Calculated properties

Formula & Symmetry & Functional & Remark & Result & experimental value \\
\hline
rock-salt lanthanum monoarsenide & - & the RPA on formation and cohesion (on PBEsol's orbitals) & - & ΔEf^RPA -1.65 eV atom⁻¹ & formation enthalpy = -73 kcal/mol (NaCl structure) \\
Heusler Ru2NbAl & - & the RPA on formation and cohesion (on PBEsol's orbitals) & - & ΔEf^RPA -0.68 eV atom⁻¹ & - \\
breithauptite (nickel monoantimonide) & #194 & the RPA on formation and cohesion (on PBEsol's orbitals) & - & ΔEf^RPA -0.30 eV atom⁻¹ & formation enthalpy = -66.2 kJ/mol, or -0.343 eV/atom (NiAs type, 298 K) \\
Ba5Ti3O11 & #38 & the RPA on formation and cohesion (on PBEsol's orbitals) & from hcp Ti & ΔEf^RPA -3.25 eV atom⁻¹ & - \\
palladium ditelluride & #164 & the RPA on formation and cohesion (on PBEsol's orbitals) & - & ΔEf^RPA -0.34 eV atom⁻¹; cohesive energy E_coh from ACFDT-RPA 2.95 eV atom⁻¹ & formation enthalpy = -75.75 kJ/mol, or -0.2617 eV/atom (298.15 K, solution calorimetry) \\
LaPt4Cd & #216 & the RPA on formation and cohesion (on PBEsol's orbitals) & - & ΔEf^RPA -0.85 eV atom⁻¹ & - \\
β-palladium monohydride & - & the RPA on formation and cohesion (on PBE's orbitals) & - & ΔEf^RPA -0.01 eV atom⁻¹; cohesive energy E_coh from ACFDT-RPA 2.96 eV atom⁻¹ & cohesive energy = 3.29 eV per atom \\
YB2C2 & P4/mbm & the RPA on formation and cohesion (on PBEsol's orbitals) & - & ΔEf^RPA -0.55 eV atom⁻¹; cohesive energy E_coh from ACFDT-RPA 6.33 eV atom⁻¹ & - \\